Computed values

1. interstitial O at the coincidence interface of B20 CoSi(001) with Ti(0001), lowest-energy interstitial site, 1 solute atom per 1.15 nm², 6:15 surface-cell match, 0° rotation, Ti strains of 3.4% and -0.5%: DFT (r2SCAN) (remark: not checked against measurements; an idealized interface, with no sites tried inside the Ti; the partner has distorted; may not be fully relaxed; the host has moments that may be an artifact; the interface was relaxed in a higher electronic state) segregation energy from the CoSi lattice interior, interstitial reference site (negative = stable segregation) -6.01 eV
2. surface reaction Al(CH₃CH(CH₂)CH₃)3(ads) + TiBr₄(ads) → Al(CH₃CH(CH₂)CH₃)3Br(ads) + TiBr₃(ads) on Al-terminated γ-TiAl(110): rev-vdW-DF2 (remark: the saddle is only one stage's, and another may be higher; DFT didn't follow the whole path) breaking Ti-Br bond distance at the TS 3.26 angstrom, Al-Br bond length in the transition state (forming bond) 2.77 angstrom, ν_imag of the transition state (magnitude, slab frozen) 37 1/cm, net Bader charge on the adsorbate in the activated complex -1.77 e, ZPE correction to the forward barrier -0.04 eV
3. BN in F-43m, #216, silicon on the boron site, most stable geometry for each charge state: hybrid DFT (HSE06) (remark: not checked against measurements) relaxation volume for q = -1, E_F at the VBM 10.3 Å³, Ω_rel for q = -1 with E_F at the conduction-band minimum 9.8 Å³, lower bound over defect orientations of the formation energy change per unit tensile biaxial strain in the (001) plane, charge -1, Fermi level at VBM -407 meV/%, max. slope of formation energy vs. (001) biaxial tensile strain across orientational variants of the defect, q = -1, E_F = VBM -401 meV/%, strain derivative of the defect formation energy for uniaxial stress along [110] (tensile strain positive), charge state -1, E_F at the VBM, minimum over defect orientations -275 meV/%, maximum strain derivative of the defect formation energy over orientations, uniaxial tension along [110], charge state -1, Fermi level at the VBM -130 meV/%
4. InGaZnO4 in P2/m, Ga on Zn's site next to N on O's site, with its cations ordered, in its lowest form at each charge: DFT (r2SCAN) (remark: not checked against measurements) relaxation volume in charge state 0 -0.6 Å³, strain derivative of the formation energy in charge state 0 under tensile biaxial strain in the (001) plane 38 meV/%, strain derivative of the defect formation energy under uniaxial tension along [100], charge state 0 13 meV/%
5. Al-doped monoclinic ZrO₂ (P21/c) with Al on 6.25% of cation sites and charge-compensating vacancies on 1.56% of O sites, on a (001) polar-phase template at -1% epitaxial strain, in its own energetically favored orientation, one Zr₃₀Al₂O₆₃ quasirandom configuration: r2SCAN+rVV10 mean Bader net atomic charge on aluminum 2.59 e, mean Bader net atomic charge on zirconium 2.67 e, mean Bader net atomic charge on oxygen -1.36 e
6. sapphire (Al₂O₃), hydrogen at an interstitial site, charge +1, C1 symmetry, local vibrational mode: the highest of 3, mainly a stretch of O-H: DFT (r2SCAN) (remark: rough, as the stretch pulls hard on its neighbours) mode frequency (harmonic) 3131 1/cm, harmonic vibrational frequency of the deuterated defect (H → D) 2280 1/cm, ¹⁸O-labelled mode wavenumber in the harmonic approximation (label replacing one ¹⁶O at 1.00 Å from the H of the defect) 3121 1/cm
7. reaction of the F⁻ anion with Si(OH)F₂–OSiH₃ (model compound for SiO₂) that cleaves the Si–O linkage in water, 1 further explicit water, etchant at 1 mol/L, associative path: r2SCAN-D4/SMD//B3LYP-D4 (remark: this method missed its lab check; the change with temperature is unreliable; with so few waters the separated reactants lie too high, so the etchant seems too reactive) common logarithm of the transition-state theory (TST) rate per bond per second in 1 molar etchant at 80 °C 2.2
8. amorphous multicomponent oxide with In, Ga and Zn cations in a mole ratio of 1:3:6, In atom (bonded to 5 O; 3.73 Å from the defect) at an O vacancy holding one H (charge -1; as H on metal; the missing O was bonded to 2 Ga and 2 Zn; nearest metals Ga at 1.3 Å, Zn at 1.8 Å, Zn at 2.0 Å, Zn at 3.1 Å and Ga at 3.6 Å): DFT (r2SCAN) (remark: such values missed their lab check, which had only other elements; a learned potential made the glass; metals trap two of the electrons, and in HSE06 such forms are almost never as stable as charge +1; includes a lasting rearrangement of the glass) C_Q (e²qQ/h) of ¹¹⁵In 250 MHz, electric-field-gradient (EFG) asymmetry η 0.88
9. cyclo[CH(O)CHCH₂CH₂CHCH]* → cyclo[CH(O)CHCH₂CHCHCH]* + H* on Ir(211): harmonic transition-state theory on rev-vdW-DF2 (remark: this method missed its lab check on barriers) log10 of the rate constant of the forward reaction in s⁻¹ at 200 °C 11.6, log10 of the rate constant of the forward reaction in s⁻¹ at 300 °C 11.8, log10 of the rate constant of the forward reaction in s⁻¹ at 400 °C 12.0, log10 of the reverse rate coefficient in s⁻¹ per surface site at 300 °C, for unit coverages of the reacting species 4.2
10. clean W(110), reaction SiMe3(NHSiMe3) → hmds* + H* (by N-H scission; SiMe3(NHSiMe3) = hexamethyldisilazane), cell footprint 1.13 nm², gas pressure set to 10 Pa: transition-state theory on rev-vdW-DF2//r2SCAN+rVV10 (remark: this method missed its lab check on sticking probabilities; assumes that the H is carried off; with estimated vibrations) log₁₀ of the net reaction rate per surface site (s⁻¹) at 150 °C, side reactions ignored -0.8, log₁₀ of the net reaction rate per surface site (s⁻¹) at 250 °C, side reactions ignored -1.2, log₁₀ of the net reaction rate per surface site (s⁻¹) at 350 °C, side reactions ignored -1.5, log₁₀ of the net reaction rate per surface site (s⁻¹) at 450 °C, side reactions ignored -1.7
11. amorphous indium gallium oxide with an atomic In:Ga ratio of 3:1, In atom (bonded to 5 O; to 4 O without the defect; 3.12 Å from the defect) at interstitial H (charge +1; as a hydroxyl; nearest metals In at 2.8 Å, Ga at 2.9 Å, In at 2.9 Å, In at 3.1 Å and In at 3.1 Å): LAK on r2SCAN geometries (remark: such values missed their lab check, which had only other elements; a learned potential made the glass; includes a lasting rearrangement of the glass; the sign means little, as η is near 1) C_Q (e²qQ/h) of ¹¹⁵In -107 MHz
12. one boron atom incorporated substitutionally on the titanium sublattice 1.0 Å beneath the C49-TiSi₂(021) surface terminated by silicon, axes a < c < b, B relaxes off the site: r2SCAN+rVV10 on rescaled rev-vdW-DF2 geometries (remark: the same calculation in rev-vdW-DF2 missed its lab check on pure metals; the real surface would probably be partly covered by its own adatoms; a host atom moved far off its site; metastable, as a structure with a displaced host atom lies lower; reference state: a host atom moved far off its site) segregation energy relative to the equivalent site 4.5 Å below the surface (negative if this site is favored) -1.02 eV
13. vacant O site with 2 additional H near the a-SiO₂/a-InGaZnO₄ interface (model #2), within non-crystalline InGaZnO₄, 0.5 Å from interface no. 2: hybrid DFT (HSE06) (remark: one site in one model; the defect moves or rebonds away from this site; a lower structure may be missing; a nearby site is lower; a lower state of another sort isn't counted; not checked against measurements) binding energy against dissociation into 2 free H atoms (positive = bound), with charge +2 conserved 4.64 eV, E_bind(2 H) referenced to free atoms, positive for binding, at E_F = E_C of a-InGaZnO₄ 4.64 eV
14. amorphous multicomponent oxide with In, Ga and Zn cations in a mole ratio of 2:1:3, O atom (bonded to 1 In, 1 Ga and 1 Zn; 2.62 Å from the defect) at an O vacancy holding one H (charge -1; as H on metal; the missing O was bonded to 1 In, 2 Ga and 1 Zn; nearest metals Ga at 1.3 Å, In at 1.7 Å, Zn at 2.7 Å, Ga at 3.1 Å and Zn at 3.3 Å): DFT (r2SCAN) (remark: such values missed their lab check; a learned potential made the glass; metals trap two of the electrons, and in HSE06 such forms are almost never as stable as charge +1) NQCC C_Q for ¹⁷O 4.64 MHz, electric-field-gradient (EFG) asymmetry η 0.24
15. oxygen interstitial near the heterointerface of an amorphous HfO₂ film on amorphous InGaZn₄O₇, z = 4.3 Å into a-HfO₂ (z = 0 at interface 1), bonding neighbors: q = +2, 2 Hf + 1 O, and q = -2, 3 Hf: hybrid DFT (HSE06) (remark: one site in one model) total spin magnetization in charge state -2 0.00 Bohr magnetons, nearest-neighbor distance of the O atom, to Hf, charge state -2 2.02 angstrom, IAO atomic charge of O for the defect in charge state -2 -0.75 e
16. isolated neutral As–Nb atom pair, lowest-energy state found, zero impact parameter, as a function of c.m. collision energy: scalar-relativistic r2SCAN (remark: not checked against measurements) minimum approach distance at an energy of 1 eV 1.804 angstrom, minimum approach distance at an energy of 3 eV 1.737 angstrom, minimum approach distance at an energy of 10 eV 1.593 angstrom, minimum approach distance at an energy of 30 eV 1.379 angstrom, minimum approach distance at an energy of 100 eV 1.109 angstrom, minimum approach distance at an energy of 300 eV 0.855 angstrom
17. amorphous multicomponent oxide with In, Ga and Zn cations in a mole ratio of 1:3:2, O atom (bonded to 1 In, 2 Ga and 1 Zn; 2.79 Å from the defect) at interstitial H (charge -1; as H on metal; nearest metals In at 1.8 Å, Ga at 2.7 Å, Ga at 2.7 Å, Zn at 2.8 Å and Zn at 2.9 Å): DFT (r2SCAN) (remark: not checked against measurements; a learned potential made the glass; usually not the lowest form at this charge; without the cell's charged background, about 0.2 eV higher per unit of positive charge; with the core hole its sign may differ) initial-state O 1s core-level binding energy shift relative to the O average in the defect-free film 0.35 eV, initial-state chemical shift of the O 1s XPS binding energy from the same atom's defect-free value -0.27 eV
18. the aqueous cleavage of the B-O bond of B(OH)2-OB(OH)2 (a cluster model of B2O3) by F⁻, 3 further explicit waters, etchant at 1 mol/L, associative path: B3LYP-D4/C-PCM (remark: this method missed its lab check) free-energy increase ΔG at 25 °C between the two states identified by ωB97M-V as setting the barrier 74.4 kJ/mol
19. cluster of 5 Pt atoms on pristine, unpassivated wurtzite ZnO(10-10), lowest-energy structure found, unreacted with the surface: DFT-PBEsol (remark: the same calculation in r2SCAN+rVV10 missed its lab check; the program warned about an electronic state) binding energy per atom relative to free atoms (positive = bound) 4.69 eV
20. BH2 adsorbed on Ru(10-11): r2SCAN+rVV10//rev-vdW-DF2 (remark: the same calculation in rev-vdW-DF2 missed its lab check) energy of formation from BH₃(g) and H₂(g) -2.98 eV
21. aqueous conversion of [Ta(CHO2)(OH)4(H2O)] (distorted octahedral, singlet, ligand bound by 1 carboxyl O) to [Ta(CHO2)(OH)4] (octahedral, singlet, ligand bound by 2 carboxyl O), balanced by liquid water; ligand, in any protonation state: formate: ωB97M-V/SMD//B3LYP-D4 with no outer waters (remark: not checked against measurements) standard ΔG at 25 °C 12.5 kJ/mol
22. the aqueous cleavage of the Si-N bond of Si(NH2)2-NH in the ring Si(NH2)2NH(SiH2NH) (a cluster model of silicon nitride) by acid hydrolysis with H3O⁺, 3 further explicit waters, etchant at 1 mol/L, associative path: ωB97M-V/C-PCM//B3LYP-D4 (remark: this method missed its lab check; in ωB97M-V/SMD it lies below a neighboring minimum, so is no barrier from that side) TS2 free energy referenced to the free reactants (H-transfer step, T = 25 °C) -6.7 kJ/mol, ΔG(TS3, 2 H transfers) vs. separated reactants at 25 °C -13.3 kJ/mol
23. isolated neutral H–Cu atom pair, for the lowest-energy unrestricted determinant found: scalar-relativistic r2SCAN number of unpaired electrons (n_α − n_β) at r = 0.05 Å 0.00, number of unpaired electrons (n_α − n_β) at r = 0.07 Å 0.00, number of unpaired electrons (n_α − n_β) at r = 0.1 Å 0.00, number of unpaired electrons (n_α − n_β) at r = 0.125 Å 0.00, number of unpaired electrons (n_α − n_β) at r = 0.15 Å 0.00, number of unpaired electrons (n_α − n_β) at r = 0.2 Å 0.00
24. bare bixbyite Y2O3(111), reaction Y* + CH3OH(g) → Y(OCH3)* + H* (on O) at a top Y atom (originally bonded to 5 O), 1.94 nm² cell: HSE06-D3(BJ)//r2SCAN+rVV10 (remark: not checked against measurements; a state may be metastable) reaction energy of the ligand's uptake -0.71 eV
25. (101)-oriented alpha-cristobalite SiO₂ with a silanol number of 4.9 OH/nm2 (all single silanols), reaction O-SiH3* + NH2 → O-SiH2* + NH3 (hydrogen abstraction by a radical; following O-H* + SiH3(NiPr2) → O-SiH3* + HNiPr2; the grafted Si is bonded to one O of the surface), periodic cell with a 1.63 nm² cross section: HSE06-D3(BJ)//r2SCAN+rVV10 (remark: not checked against measurements) ΔE_rxn (separated reactants → separated products) -0.82 eV, E(adsorbed products before desorption) − E(separated reactants) -1.40 eV, gaseous product desorption energy 0.58 eV
26. isolated neutral He–V atom pair, lowest electronic state found, relative to the separated-atom limit: scalar-relativistic LDA (remark: not checked against measurements) interatomic potential at 2 Å -0.032 eV, interatomic potential at 2.2 Å -0.013 eV, interatomic potential at 2.4 Å -0.003 eV
27. gas-phase dissociative electron attachment e⁻ + GaH2(NMe2) → GaH2 + NMe2⁻: CCSD(T)//ωB97X-D3(BJ) (remark: not checked against measurements) thermochemical onset at 0 K 3.06 eV
28. isolated neutral O–Sb atom pair, lowest electronic state found, relative to the separated-atom limit: scalar-relativistic Hartree-Fock (remark: not checked against measurements) interatomic potential at 0.2 Å 7614.0 eV, interatomic potential at 0.25 Å 4699.9 eV, interatomic potential at 0.3 Å 3089.2 eV, interatomic potential at 0.35 Å 2149.3 eV, interatomic potential at 0.4 Å 1553.2 eV, interatomic potential at 0.45 Å 1138.3 eV
29. SiBrCl_ads → SiCl_ads + Br_ads on silicon-terminated tetragonal MoSi₂(112): rev-vdW-DF2 (remark: this method missed its lab check) reaction barrier measured from the adsorbed reactant 0.16 eV
30. 3C-SiC in F-43m, vanadium (V, which isn't a vacancy) on Si's site: DFT (r2SCAN) V–C nearest-neighbour bond length for charge 0 1.96 angstrom, magnitude of the V displacement from its lattice site for defect charge 0 0.01 angstrom
31. β-Si₃N₄, yttrium on the silicon site, charge -2, spin 1/2, about Cs symmetry, nucleus: Si with 4 N at 1.71 to 1.74 Å, 4.63 Å from the atom with the most spin: hybrid DFT (HSE06) (remark: this charge is never the stable one; the isotropic part lacks core polarization) ²⁹Si isotropic hyperfine coupling constant -98.9 MHz, anisotropic HF interaction constant b for ²⁹Si (defined by A∥ = a + 2b) -5.02 MHz
32. monoclinic (P21/c) Hf₀.₅Zr₀.₅O₂ with La on 6.25% of cation sites and F on 3.12% of anion sites, fully relaxed, single Hf₁₅Zr₁₅La₂O₆₂F₂ SQS: DFT (r2SCAN) average clamped static dielectric constant 19.9, smallest principal value of ε_r^S (static) 16.6, ε_2^S (static, ε_1^S ≤ ε_2^S ≤ ε_3^S, principal values) 20.4, largest principal static ε_r at constant strain 22.6